DFT results

| Compound | System | Functional | Remark | Thermochemical reaction threshold ΔE(0 K) [eV] |
|---|---|---|---|---|
| the gas-phase dissociative ionization e⁻ + Sb(CF3)2 → Sb(CF3) + CF3⁺ + 2 e⁻ | - | B2GP-PLYP-D3(BJ)//ωB97X-D3(BJ) | not checked against measurements | 11.16 |
| gas-phase ion-pair formation e⁻ + ZnEt2(OMe2) → ZnEt(OMe2)⁺ + C2H5⁻ + e⁻ | - | PBE0-D3(BJ)//ωB97X-D3(BJ) | not checked against measurements | 8.30 |
| gas-phase dissociative electron attachment e⁻ + Hf(OMe)3 → Hf(OMe)2 + OCH3⁻ | - | r2SCAN-D4//ωB97X-D3(BJ) | not checked against measurements | 3.80 |
| dissociative electron capture by gaseous AlCl2(NC4H8) to give AlCl(NC4H8)⁻ and atomic chlorine | ligand: pyrrolidino | r2SCAN-D4//ωB97X-D3(BJ) | not checked against measurements | 3.43 |
| gas-phase dissociative electron attachment e⁻ + TeH(OSiMe3) → TeH + OSiMe3⁻ | - | r2SCAN-D4//ωB97X-D3(BJ) | not checked against measurements | -0.32 |
| gas-phase dissociative electron attachment e⁻ + GaMe(AsH3) → Ga(AsH3) + CH3⁻ | - | CCSD(T)//ωB97X-D3(BJ) | not checked against measurements | 2.58 |
| PO2 + Cl⁻ channel of DEA to gaseous PO2Cl | - | B2GP-PLYP-D3(BJ)//ωB97X-D3(BJ) | not checked against measurements | -0.14 |
| gas-phase dissociative electron attachment e⁻ + MoCp(CO)2 → Mo(CO)2 + Cp⁻ | - | PBE0-D3(BJ)//ωB97X-D3(BJ) | not checked against measurements; a ground state's spin is unsure | 2.58 |
| the gas-phase dissociative ionization e⁻ + ZnH(NiPr2) → Zn(NiPr2)⁺ + H + 2 e⁻ | - | B2GP-PLYP-D3(BJ)//ωB97X-D3(BJ) | not checked against measurements; a ground state's spin is unsure | 10.37 |
| ion-pair production in the gas phase (e + CoCl2(OH) → CoCl2⁺ + OH⁻ + e) | - | PBE0-D3(BJ)//ωB97X-D3(BJ) | not checked against measurements | 10.76 |
| gas-phase reaction e + ZrCl4(NH3) → NH3⁺ + ZrCl4 + 2e | - | ωB97M-V//ωB97X-D3(BJ) | not checked against measurements | 11.07 |
| gas-phase dissociative ionization e⁻ + ZnEtBr → ZnBr + C2H5⁺ + 2 e⁻ | - | r2SCAN-D4//ωB97X-D3(BJ) | not checked against measurements | 10.96 |